We ran BEEF-vdW on rev-vdW-DF2 geometries on an ordered monolayer of the phosphonic acid C7H9O3P (R-PO(OH)2 → RPO3H* + ½ H2, R = benzyl) on bare Co(0001) surface (remark: not checked against measurements; a small difference, which magnifies errors) and found that its reaction energy per additional molecule as coverage goes from 3.17 to 3.81 nm⁻² (negative if favourable) is -1.6 eV and its reaction energy per additional molecule as coverage goes from 3.81 to 4.76 nm⁻² (negative if favourable) is -1.3 eV. When the reaction HBr(g) → Br(surface) + 1/2 H2(g) on Br-covered Si(111) at 3.9 Br atoms/nm², starting from the clean (2×2) reconstruction with adatoms and rest atoms (surface unit cell of 1.53 nm²) is calculated with HSE06//r2SCAN+rVV10 (remark: r2SCAN+rVV10 missed its lab check on metals), the average reaction energy from zero to this coverage is -1.76 eV. We ran RPBE//rev-vdW-DF2 on Ir(CH2CHCHCH2)(ad) + O(ad) → Ir(ad) + CH2CHCH(CH2)O(ad) on Ir(100) (remark: this method puts whole depositions too far uphill) and found that its reaction energy at infinite separation of the adsorbed species is 0.77 eV. We ran ωB97M-V/SMD//B3LYP-D4 on the combined attack of HF and H3O⁺ in water that cleaves the Hf–N bond of the oxidized hafnium nitride surface model HfF3-NH2 (via initial addition of the incoming ligand to the metal, 1 M etchant as a preformed complex, 3 added explicit waters) (remark: this method missed its lab check; includes the metal's uptake of water; the metal may hold too few waters) and found that its ΔE_elec of the reactant complex vs. separated reactants is -261.1 kJ/mol, its ΔE_el(separated reactants → TS1, Hf–F formation + H transfer) is -239.8 kJ/mol, its E_el(intermediate) − E_el(separated reactants) with the bond intact and a new non-H2O ligand on the metal is -272.4 kJ/mol, its ΔE‡_elec (separated reactants → TS2, Hf–N bond rupture, 2 × H transfer) is -220.9 kJ/mol and its electronic energy ΔE of the product complex referenced to the free reactants is -320.3 kJ/mol. We ran r2SCAN on Ia-3 In2O3 with 9.5×10²⁰ Te atoms/cm³ occupying 3.12% of the In positions (neutral dopant in a periodic supercell, site coordinated by 6 O, undoped r2SCAN lattice parameters, site symmetry 3, without SOC) (remark: not checked against measurements; another form is close in energy, and other methods may prefer it) and found that its band velocity at the Fermi surface normalized to the undoped band's (corrected for the dopant array's band folding) is 0.90, its unfolded-band spectral weight at k_F is 83 %, its proportion of the band's wavefunction weight on Te sites at E = E_F is 2.9 % and its percentage contribution of the replaced atom to the undoped band at the Fermi level is 1.8 %. When an O atom (bonded to 4 Zr at 2.13 to 2.27 Å; 2.3 Å from the defect's centre; 4.2 Å into the amorphous ZrO2 from the interface) at an O vacancy (charge 0; 5.5 Å into the amorphous ZrO2 from the interface) in a stack of amorphous ZrO2 on amorphous Al2O3 is calculated with PBEsol ΔSCF on HSE06 geometries (remark: atoms' shifts narrowly missed their lab check; one small model of the interface), the O 1s BE shift (reference: mean peak position inside the amorphous ZrO2, defect absent) is 0.23 eV, the initial-state contribution to the O 1s core-level shift relative to the mean line position inside defect-free amorphous ZrO2 is 0.25 eV and the final-state term in ΔE_B(O 1s), taking the interior mean of the defect-free amorphous ZrO2 as zero is -0.02 eV. We ran DD-PBE0 on HSE06 geometries on a complex of nitrogen on the oxygen site and titanium on the hafnium site (N_{O}–Ti_{Hf}) in hafnium zirconium oxide (HfZrO4) in Pc, no. 7 (polar orthorhombic phase, Hf and Zr in alternate (001) planes, charge 0, spin 1/2, on the O site with 2 Hf and 1 Zr at a mean 2.11 Å, about C1 symmetry, nucleus: O with 1 Hf at 2.05 Å, 1 Ti at 2.07 Å and 1 Zr at 2.16 Å, 2.62 Å from the atom with the most spin) (remark: this charge is never the stable one) and found that its ¹⁷O Fermi contact term is -8.99 MHz, its uniaxial hyperfine constant b of the oxygen-17 nucleus (A∥ = a + 2b) is -6.76 MHz and its Voronoi atomic spin population ρ is 0.039 electrons. We ran ωB97M-V/SMD//B3LYP-D4 with no outer waters on the aqueous equilibrium [V(H2O)6]³⁺ + C3H2O4²⁻ ⇌ [V(C3H2O4)(H2O)4]⁺ + 2 H2O (ligand, in any protonation state: malonate) (remark: this method missed its lab check; the method's mean absolute error on like measurements is 9.3 log units) and found that its log10 K_assoc at T = 25 °C is 26.1 and its standard reaction free energy ΔG° at 25 °C is -148.7 kJ/mol. We ran optB88-vdW//rev-vdW-DF2 on the reaction H2O* + Br* → HBr* + OH* on Si-terminated Mo5Si3(110) (remark: not checked against measurements) and found that its reaction energy at infinite separation of the adsorbed species is 0.89 eV. We ran r2SCAN on an O atom (bonded to 3 Ga at 1.85 to 1.93 Å) (the higher in coupling of 2 such) in non-crystalline Ga2O3 (melt-quench model no. 6, without defects) (remark: such values missed their lab check; a learned potential made the glass) and found that its ¹⁷O NMR quadrupolar coupling parameter C_Q is 5.14 MHz and its asymmetry parameter of the nuclear quadrupole interaction is 0.58. We ran HSE06 on the germanium–vacancy pair (Ge_{C}–v_{C}) in diamond (C) (charge -1, spin 1/2, about C2h symmetry, nucleus: C with 3 C at 1.51 to 1.54 Å and 1 Ge at 2.00 Å, 2.74 Å from the atom with the most spin, mean of 2 alike) and found that its ¹³C Fermi contact term a is -13.8 MHz, its axial component b of the carbon-13 hyperfine tensor (A∥ = a + 2b) is -1.19 MHz, its Voronoi atomic spin population ρ is -0.012 electrons, its net s-electron spin within the atom's projector augmented-wave sphere is -0.002 electrons and its p-orbital spin population in the atom's PAW sphere is -0.007 electrons. When the band of the O-H stretch of OH bonded to two Al (one mode per cell) at the reacting site after the step O-H* + Ru(EtCp)2 → O-Ru(EtCp)* + EtCpH on hydroxylated α-Al2O3(0001), with 15.3 bridging OH per nm² (1.4 nm² cell) is calculated with PBEsol (remark: the product may have lower forms), the avg. bond length (stretching bonds) is 0.972 Å.